[DFT (r2SCAN)] InPd8P2 (C2/m): L* (CIELAB colour) = 79, a* (CIELAB colour) = 0.00, color parameter b* = 4, C* (CIELAB color) = 4
[DFT (r2SCAN)] ordered Hf0.6Zr0.4 (Cmcm): unscreened Drude plasma energy = 3.74 eV, unscreened plasma energy (minimum over polarisation directions) = 3.30 eV, lowest plasmon excitation energy = 9.68 eV, absorptance averaged over the solar spectrum in the opaque limit = 40 %, daylight transmittance of a 10 nm film = 16 %, hyperbolic bandwidth = 0.00 eV
[DFT (r2SCAN)] SrCaRu2Si2 (P4mm): average QTAIM atomic volume of Sr = 21.5 Å^3, average QTAIM atomic volume of Ca = 16.2 Å^3, average QTAIM atomic volume of Ru = 20.7 Å^3, average QTAIM atomic volume of Si = 24.9 Å^3
[r2SCAN+U+rVV10] Ag2CoI4 (I-42m): electron effective mass for density of states calculations = 13 m₀, effective density of states for electrons at T = 300 K = 1.1e+21 per cm³, energy offset of the next same-spin conduction band = 0.00 eV, hole effective mass mh* = 1.8 m₀, effective hole mass for density of states calculations = 3.7 m₀, effective density of states in the valence band at 300 K = 1.8e+20 per cm³